First-principles data

## cubic Ir (iridium) [Fm-3m, #225], cobalt impurity atom on the (111) facet, unreconstructed, with the B step (close-packed, with a triangular microfacet), on the vicinal (332) surface with terraces 12.5 Å wide, one Co per 8.1 Å of step, with Co in place of a top-layer Ir atom at the step's foot
PBEsol results
vertical distance above the unrelaxed step edge: -2.21 Å
Δx from the unrelaxed step edge (+x towards the lower terrace): 0.82 Å
d_min(Co-Ir): 2.61 Å

## cubic Cu (copper) [Fm-3m, #225], magnesium impurity atom on the (100) facet, unreconstructed, with the step along [011], on the vicinal (9 -1 1) surface with terraces 11.4 Å wide, one Mg per 7.6 Å of step, with Mg in place of a top-layer Cu atom at the step's foot
PBEsol results
vertical distance above the unrelaxed step edge: -1.35 Å
Δx from the unrelaxed step edge (+x towards the lower terrace): 1.53 Å
d_min(Mg-Cu): 2.53 Å